Calculated properties

Compound, Case, Functional, Volume [Å³ per atom]
CuAu-I AlAs2Ga, +2.4% (110) biaxial strain, GFN1-xTB (tight binding), 23.3